Calculated properties

## amorphous phase of In-Ga-Zn-O with 1:3:2 cation stoichiometry, O atom (bonded to 1 In, 1 Ga and 2 Zn; 3.30 Å from the defect) at interstitial H (charge -1; as a hydroxyl; nearest metals Ga at 2.4 Å, Ga at 2.5 Å, Zn at 2.6 Å, Zn at 2.7 Å and In at 2.8 Å)
DFT (r2SCAN) results
remark: such values missed their lab check; a learned potential made the glass; metals trap two of the electrons, and in HSE06 such forms are almost never as stable as charge +1
C_Q (e²qQ/h) of ¹⁷O: -2.09 MHz
quadrupolar asymmetry: 0.65

## F_i in a-InGaZnO4, site where it relaxes to a fluoride ion in the -1 charge state, d(F–Zn) = 2.11 Å, d(F–In) = 2.25, 2.26 Å, E_F = E_C, μ_F = ½E(F2)
HSE06 (relaxed in HSE06) results
remark: a learned potential made the glass; not checked against measurements; one site in one model
ΔE_f (charge -1): -2.94 eV